Computed values

When La2 O2 Se1 (P-3m1, No. 164) is calculated with r2SCAN+rVV10, the magnetization M is 0.00 μ_B/atom. We ran DFT (r2SCAN) on Cu2 S3 Si1 (Cmc2₁, No. 36) and found that its magnetization M is 0.00 μ_B/atom. We ran DFT (r2SCAN) on Pd2 Si2 Sr1 (I4/mmm, No. 139) and found that its magnetization M is 0.00 μ_B/atom. When Sn(SeO3)2 (P21/c) is calculated with r2SCAN+rVV10, the magnetization M is 0.00 μ_B/atom. When C1 Sc2 (P-3m1, No. 164) is calculated with DFT (r2SCAN), the magnetization M is 0.00 μ_B/atom. When Mg1 Ni2 O3 (Immm, No. 71) is calculated with r2SCAN+rVV10, the magnetization M is 0.00 μ_B/atom. We ran DFT-PBEsol on Mn1 Ni12 Sb3 (P4/mmm, No. 123) (remark: the magnetic order is undecided) and found that its magnetization M is 0.00 μ_B/atom. When CuZn3 (P63/mmc) is calculated with DFT (r2SCAN), the magnetization M is 0.00 μ_B/atom. When C1 Co1 Y1 (P4₂/mmc, No. 131) is calculated with DFT (r2SCAN), the magnetization M is 0.00 μ_B/atom. When Ni6 Si1 Sn1 (P4/mmm, No. 123) is calculated with DFT (r2SCAN) (remark: the magnetic order is undecided), the magnetization M is 0.04 μ_B/atom. When auricupride (Cu₃Au) is calculated with DFT (r2SCAN), the magnetization M is 0.00 μ_B/atom. We ran DFT (r2SCAN) on Hf4GaC2 (Cmcm) and found that its magnetization M is 0.00 μ_B/atom.